Computed values

ωB97M-V/SMD//B3LYP-D4 gives the aqueous cleavage of the Si-Si bond of SiH3-SiH3 (a cluster model of silicon) by water (6 further explicit waters, in pure water, associative path) (remark: this method missed its lab check) an electronic energy of the post-reactive complex measured from the reactants at infinite separation of -85.5 kJ mol⁻¹.
ωB97M-V/SMD//B3LYP-D4 gives the aqueous VO(OH)2-OVO(OH)2 + HF reaction (V–O cleavage, V2O5 cluster model) (3 further explicit waters, etchant at 1 mol/L, a path on which the metal first binds the new group) (remark: this method missed its lab check; includes the metal's uptake of water; the metal may hold too few waters; forms with a further bridge, which can be much lower, were left out) an electronic energy of the post-reactive complex measured from the reactants at infinite separation of -50.9 kJ mol⁻¹.
ωB97M-V/SMD//B3LYP-D4 predicts that aqueous-phase scission of the Si-N linkage of the cluster Si(NH2)(OH)2-NHSiH3 (model for Si3N4) by HO2⁻, keeping the anion's O-O bond unbroken (3 further explicit waters, etchant at 1 mol/L, associative path) (remark: this method missed its lab check) has an electronic energy of the post-reactive complex measured from the reactants at infinite separation of -80.3 kJ mol⁻¹.
ωB97M-V/SMD//B3LYP-D4 predicts that the aqueous cleavage of the Ge-Ge bond of Ge(GeH3)2(OH)-GeH3 (a cluster model of germanium) by water (helped by NH3) (3 further explicit waters, etchant at 1 mol/L, associative path) (remark: this method missed its lab check) has an electronic energy of the post-reactive complex measured from the reactants at infinite separation of -33.0 kJ mol⁻¹.
ωB97M-V/SMD//B3LYP-D4 predicts that the aqueous cleavage of the Ga-As bond of Ga(OH)2(H2O)-AsH2 (a cluster model of GaAs) by H2SO4 (3 further explicit waters, etchant at 1 mol/L, its parts already together, a path on which the metal first binds the new group) (remark: this method missed its lab check; includes the metal's uptake of water; the metal may hold too few waters) has an electronic energy of the post-reactive complex measured from the reactants at infinite separation of -121.3 kJ mol⁻¹.
ωB97M-V/SMD//B3LYP-D4 predicts that the aqueous cleavage of the Si-Si bond of Si(SiH3)F2-SiH3 (a cluster model of silicon) by water (6 further explicit waters, in pure water, associative path) (remark: this method missed its lab check) has an electronic energy of the post-reactive complex measured from the reactants at infinite separation of -142.7 kJ mol⁻¹.
ωB97M-V/SMD//B3LYP-D4 predicts that peracetic acid oxidation of the Si-H bond of SiH2(OH)-H in water (3 further explicit waters, etchant at 1 mol/L, multistep oxidation) (remark: this method missed its lab check) has an electronic energy of the post-reactive complex measured from the reactants at infinite separation of -488.8 kJ mol⁻¹.
ωB97M-V/SMD//B3LYP-D4 predicts that the aqueous cleavage of the Zr-O bond of Zr(OH)3-OZr(OH)3 (a cluster model of ZrO2) by HF2⁻ (6 further explicit waters, etchant at 1 mol/L, a path on which the metal first binds the new group) (remark: this method missed its lab check; includes the metal's uptake of water; the metal may hold too few waters; forms with a further bridge, which can be much lower, were left out) has an electronic energy of the post-reactive complex measured from the reactants at infinite separation of -217.2 kJ mol⁻¹.
ωB97M-V/SMD//B3LYP-D4 predicts that the aqueous reaction Si(OH)3-NHSiH3 + OH⁻ (Si–N scission, SiN_x cluster model) (4 further explicit waters, etchant at 1 mol/L, associative path) (remark: this method missed its lab check) has an electronic energy of the post-reactive complex measured from the reactants at infinite separation of -108.5 kJ mol⁻¹.
ωB97M-V/SMD//B3LYP-D4 gives the aqueous cleavage of the Al-O bond of AlCl2(H2O)-OAl(OH)2(H2O) (a cluster model of Al2O3) by HF2⁻ (3 further explicit waters, etchant at 1 mol/L, a path on which the metal first binds the new group) (remark: this method missed its lab check; includes the metal's uptake of water; the metal may hold too few waters; forms with a further bridge, which can be much lower, were left out) an electronic energy of the post-reactive complex measured from the reactants at infinite separation of -150.6 kJ mol⁻¹.
ωB97M-V/SMD//B3LYP-D4 predicts that the aqueous cleavage of the Si-H bond of Si-H at a corner of a ten-atom cage cut from silicon and capped with H, as on a (111) face (a cluster model of silicon) by OH⁻ with N(CH3)4⁺ (3 further explicit waters, etchant at 1 mol/L, its parts already together, associative path) (remark: this method missed its lab check) has an electronic energy of the post-reactive complex measured from the reactants at infinite separation of -96.0 kJ mol⁻¹.
ωB97M-V/SMD//B3LYP-D4 predicts that the aqueous cleavage of the Ta-N bond of TaO(OH)2-NHTaO(OH)2 (a cluster model of the oxidised surface of a nitride of Ta) by H2O2 (keeping its O-O bond) (3 further explicit waters, etchant at 1 mol/L, a path on which the metal first binds the new group) (remark: this method missed its lab check; includes the metal's uptake of water; the metal may hold too few waters; forms with a further bridge, which can be much lower, were left out) has an electronic energy of the post-reactive complex measured from the reactants at infinite separation of -260.8 kJ mol⁻¹.
ωB97M-V/SMD//B3LYP-D4 predicts that the aqueous GaCl2(H2O)-SbH2 + H3PO4 reaction (Ga–Sb cleavage, GaSb cluster model) (3 further explicit waters, etchant at 1 mol/L, a path on which the metal first binds the new group) (remark: this method missed its lab check; includes the metal's uptake of water; the metal may hold too few waters) has an electronic energy of the post-reactive complex measured from the reactants at infinite separation of -51.8 kJ mol⁻¹.
ωB97M-V/SMD//B3LYP-D4 gives Ge-Ge bond cleavage in Ge(GeH3)(OH)F-GeH3 (a cluster model of germanium) by OH⁻ in aqueous solution (3 further explicit waters, etchant at 1 mol/L, associative path) (remark: this method missed its lab check) an electronic energy of the post-reactive complex measured from the reactants at infinite separation of -93.8 kJ mol⁻¹.